Calculated properties

According to HSE06, the Zr–vacancy complex (ZrSi–VSi) in low quartz (SiO₂) (net magnetization 0 μB (q = -2), 1 μB (q = -3), metastable geometry for q = -2) (remark: it has rearranged away from the named sites; the same atoms are lower as another defect; one charge is never the lowest (negative U); an unsure charge correction) has a mass-weighted displacement ΔQ between the charge states (-2/-3) of 7.96 amu^½ Å and a largest displacement of an atom between the charge states (-2/-3) of 0.82 Å.
At the HSE06+D3(BJ) level, the H interstitial near the amorphous HfO₂/monolayer WSe₂ interface (0.3 Å into monolayer WSe₂ from interface 1, bonded to 1 O in charge state +1 and to 1 Hf in charge state -1) (remark: one site in one model; one charge is only metastable; its depth differs with its charge; this method missed its lab check; includes rebonding) shows a mass-weighted displacement ΔQ between the charge states (+1/0) of 8.3 amu^½ Å.
At the HSE06 level, Ga on In's site next to a vacancy of In in bixbyite In2O3 (Ia-3) (on the In site with 6 O neighbours at a mean 2.19 Å and the In site with 6 O neighbours at a mean 2.19 Å, net spin 1 μB at charge 0 and 0 μB at charge -1) shows a mass-weighted displacement ΔQ between the charge states (0/-1) of 3.38 amu^½ Å and a largest displacement of an atom between the charge states (0/-1) of 0.14 Å.
At the r2SCAN level, the Ga–vacancy complex (GaAl–VO) in sapphire (Al₂O₃) (net magnetization 0 μB (q = +2), 1 μB (q = +1), metastable geometry for q = +2) (remark: one charge is never the lowest (negative U)) shows a mass-weighted displacement ΔQ between the charge states (+2/+1) of 2.79 amu^½ Å and a largest displacement of an atom between the charge states (+2/+1) of 0.29 Å.
At the r2SCAN level, Mo on Al's site in wurtzite AlN (P63mc) (net spin 2 μB at charge +1 and 1 μB at charge 0) (remark: the spin is unsure) shows a mass-weighted displacement ΔQ between the charge states (+1/0) of 1.90 amu^½ Å and a largest displacement of an atom between the charge states (+1/0) of 0.17 Å.
At the r2SCAN level, the Al–Li complex (AlGa–LiGa) in wurtzite GaN (P6₃mc, No. 186) (μ_tot(q = +1) = 3 μB, μ_tot(q = 0) = 2 μB) (remark: the same atoms are lower as another defect; the spin is unsure; one charge would lose its carrier to a band) shows a mass-weighted displacement ΔQ between the charge states (+1/0) of 1.37 amu^½ Å and a largest displacement of an atom between the charge states (+1/0) of 0.15 Å.
According to r2SCAN, the Mg–vacancy complex (MgZn–VIn) in monoclinic indium gallium zinc oxide (InGaZnO₄) (P2/m, No. 10) (cation-ordered model, 6-fold O-coordinated In site, mean neighbour distance 2.19 Å, spin moment 1 μB at charge -2 and 0 μB at charge -3) (remark: the same atoms are lower as another defect; the pair isn't bound at some charges) has a mass-weighted displacement ΔQ between the charge states (-2/-3) of 1.18 amu^½ Å and a largest displacement of an atom between the charge states (-2/-3) of 0.07 Å.
At the HSE06 level, oxygen interstitial close to the amorphous SiO₂/amorphous InGaZnO₄ interface (1.2 Å into the amorphous InGaZnO4 from interface 1, bonded to 1 In + 1 O at charge +2, bonded to 2 Ga + 1 In at charge -2) (remark: one site in one model; a metastable level; the glass itself may hold the carrier; the defect moves or rebonds away from this site; this method missed its lab check; includes rebonding) shows a mass-weighted displacement ΔQ between the charge states (0/-1) of 20.9 amu^½ Å.
According to HSE06, the Sr–vacancy complex (SrHf–VO) in monoclinic HfO₂ (P2₁/c, No. 14) (O site type: 3 × Hf at mean 2.08 Å, spin polarization 0 μB at q = +2 and 1 μB at q = +1, metastable minimum used for q = +1) (remark: one charge is never the lowest (negative U)) has a mass-weighted displacement ΔQ between the charge states (+2/+1) of 3.54 amu^½ Å and a largest displacement of an atom between the charge states (+2/+1) of 0.30 Å.
According to HISS, the Al–vacancy complex (AlGa–VO) in monoclinic Ga₂O₃ (CN(Ga site) = 6 O at 2.00 Å on average, CN(O site) = 3 Ga at 1.87 Å on average, total moment 1 μ_B in the +1 charge state and 0 μ_B in the 0 charge state, using the metastable structure of the +1 charge state) (remark: one charge is never the lowest (negative U); the pair isn't bound at some charges) has a mass-weighted displacement ΔQ between the charge states (+1/0) of 3.52 amu^½ Å and a largest displacement of an atom between the charge states (+1/0) of 0.26 Å.
According to HSE06, La on Hf's site near the interface of monoclinic HfO2(001) on amorphous SiO2 (0.9 Å into the monoclinic HfO2 from interface 2, at a site bonded to 7 O) (remark: one site in one model; involves a charge at which the stack's own anions bond to each other; this method missed its lab check; includes rebonding) has a mass-weighted displacement ΔQ between the charge states (+1/-1) of 10.7 amu^½ Å.
According to HSE06, interstitial H near the interface of SiO2 on relaxed Si0.25Ge0.75(001) (located 1.0 Å inside the amorphous SiO₂ layer from interface 2, coordinated by 1 Ge + 1 Si at charge +1 and by 1 Si at charge -1) (remark: one site in one model; its depth differs with its charge; this method missed its lab check; includes rebonding) has a mass-weighted displacement ΔQ between the charge states (+1/-1) of 11.3 amu^½ Å.